compound; space group; method; remark; result; lab value
(H3O)Cl; R3m; r2SCAN+D4; -; "density ρ 1.61 g/cc; energy above the lowest-energy combination of other phases -30 meV per atom"; -
Th2S3; Pnma; r2SCAN; -; heat of formation -2.23 eV atom⁻¹; formation enthalpy -258.6 kcal/mol (298 K, solution calorimetry)
LiBeBO3; C222; HSE06; -; computed Eg^dir 8.77 eV; -
LuCo4P3; P4/mmm; r2SCAN; -; volume per atom 12.3 Å3/atom; -
Sr3Mn3Mo2O12; P1; r2SCAN+U; -; "density ρ 5.43 g/cc; energy above the lowest-energy combination of other phases 56 meV per atom"; -
BaAg2O4; Cmmm; r2SCAN+rVV10; -; volume per atom 16.9 Å3/atom; -
RbBaAuC4; R3m; DD-r2SCANH with spin-orbit coupling; -; smallest vertical gap relative to the band gap Eg, both from DD-r2SCANH 0.04 eV; -
EuNbO4 (europium orthoniobate); R-3m; r2SCAN; -; heat of formation -3.01 eV atom⁻¹; -
U4As3S5; P-42m; r2SCAN; the crystal is unstable; energy release (−ΔE) for reaction with water ice 2.46 eV per molecule; -
KMn2F6; Fm-3m; r2SCAN+U; -; volume per atom 14.4 Å3/atom; -
ZrRu2P2; I4/mmm; PBE; -; "density ρ 7.96 g/cc; energy above the lowest-energy combination of other phases 64 meV per atom; atomization energy per atom 6.20 eV atom⁻¹; N(EF) 0.36 per eV per atom"; -
Au4Al; F-43m; r2SCAN; -; magnetic moment 0.00 μB/atom; -